Simulation summary

compound & symmetry & system & functional & remark & result \\
\hline
rutile titanium dioxide & - & O vacancy paired with a Ti vacancy, charge -1, spin 1/2, about C1 symmetry, nucleus: Ti with 6 O at 1.75 to 2.14 Å, 1.98 Å from the atom with the most spin & r2SCAN on HSE06 geometries & this charge is never the stable one; in a test radical the isotropic part was over 25% off the all-electron value & ⁴⁷Ti isotropic hyperfine coupling constant 6.50 MHz; axial component of the ⁴⁷Ti hyperfine tensor, (A∥ − a$_{iso}$)/2 0.26 MHz \\
baddeleyite (zirconia) & - & Ti atom occupying a Zr lattice site, charge +2, spin 1, about C1 symmetry, nucleus: Ti with 7 O at 1.89 to 2.17 Å, part of the defect, 2.11 Å from the atom with the most spin & PBEsol on HSE06 geometries & transition-metal guests' couplings missed their lab check; a lower, rearranged state exists; much of the isotropic part may be the PAW potential's error; the orbital term is left out, and may be large & ⁴⁷Ti isotropic hyperfine coupling constant 2.58 MHz \\
monoclinic HfO2 & P21/c & interstitial Ti, charge +1, spin 1/2, about Ci symmetry, nucleus: Ti with 6 O at 2.02 to 2.52 Å and 2 Hf at 2.51 Å, part of the defect and with the most spin & HSE06 & transition-metal guests' couplings missed their lab check; much of the isotropic part may be the PAW potential's error; the orbital term is left out, and may be large & ⁴⁷Ti isotropic hyperfine coupling constant 5.03 MHz \\
Si2N2O & Cmc21 & Ti on Si's site, charge -1, spin 1/2, about C1 symmetry, nucleus: Ti with 1 O at 1.84 Å and 3 N at 1.95 to 1.97 Å, part of the defect and with the most spin & r2SCAN on HSE06 geometries & transition-metal guests' couplings missed their lab check; much of the isotropic part may be the PAW potential's error; the orbital term is left out, and may be large; in a test radical the isotropic part was over 25% off the all-electron value & ⁴⁷Ti isotropic hyperfine coupling constant 22.9 MHz \\
wurtzite gallium nitride & - & interstitial Ti atom, charge +1, spin 3/2, about C3v symmetry, nucleus: Ti with 6 N at 2.18 to 2.38 Å and 6 Ga at 2.34 to 2.56 Å, part of the defect and with the most spin & HSE06 & transition-metal guests' couplings missed their lab check; the ground state is unsure; much of the isotropic part may be the PAW potential's error; the orbital term is left out, and may be large & ⁴⁷Ti isotropic hyperfine coupling constant 25.0 MHz \\
HfZrO$_4$ (HZO) & No. 7 & Ti atom occupying a Hf lattice site, polar orthorhombic phase, Hf and Zr in alternate (001) planes, charge +1, spin 1/2, about C1 symmetry, nucleus: Ti with 7 O at 1.89 to 2.30 Å, part of the defect, 2.14 Å from the atom with the most spin & PBEsol on HSE06 geometries & transition-metal guests' couplings missed their lab check; a lower, rearranged state exists; much of the isotropic part may be the PAW potential's error; the orbital term is left out, and may be large & ⁴⁷Ti isotropic hyperfine coupling constant 2.78 MHz \\
tetragonal SrTiO3 & I4/mcm & vacancy of O next to a vacancy of Sr, charge +1, spin 1/2, on the O site with 4 Sr and 2 Ti at a mean 2.49 Å, about C1 symmetry, nucleus: Ti with 5 O at 1.76 to 1.93 Å, 1.93 Å from the atom with the most spin & HSE06 & this charge is never the stable one; some of the distortion may be the host's own & ⁴⁷Ti isotropic hyperfine coupling constant 5.78 MHz; axial component of the ⁴⁷Ti hyperfine tensor, (A∥ − a$_{iso}$)/2 -0.12 MHz; e²qQ/h of ⁴⁷Ti 54.8 MHz; η 0.10; N↑ − N↓ in the atom's Voronoi cell -0.043 electrons; s-orbital spin population in the atom's PAW sphere -0.002 electrons \\
beta-silicon nitride & - & Ti atom occupying a Si lattice site paired with a N vacancy, charge -3, spin 1, on the N site with 3 Si at a mean 1.74 Å, about Cs symmetry, nucleus: Ti with 3 N at 2.02 to 2.11 Å and 2 Si at 2.48 Å, part of the defect and with the most spin & PBEsol on HSE06 geometries & transition-metal guests' couplings missed their lab check; the ground state is unsure; much of the isotropic part may be the PAW potential's error; the orbital term is left out, and may be large & ⁴⁷Ti isotropic hyperfine coupling constant 9.39 MHz \\
4H-silicon carbide & - & interstitial Ti atom, 4H polytype, charge +1, spin 3/2, about C3v symmetry, nucleus: Ti with 6 C at 2.12 to 2.34 Å and 6 Si at 2.22 to 2.47 Å, part of the defect and with the most spin & HSE06 & transition-metal guests' couplings missed their lab check; much of the isotropic part may be the PAW potential's error; the orbital term is left out, and may be large & ⁴⁷Ti isotropic hyperfine coupling constant 18.5 MHz \\